First-principles data

ethyl alcohol adsorbed on an uncovered rhenium (0001) surface, adsorbed as the whole molecule, 0.95 per square nanometre by r²SCAN+rVV10 => shortest adsorbate–surface O–Re distance 2.30 Å, largest change in C-O bond length on adsorption 0.028 Å, largest change in C-H bond length on adsorption 0.011 Å